Calculated properties

Calculations on BiYTl2S4 (P2/m) with AM05 yield a Debye temperature derived from elastic moduli of 222.2 K.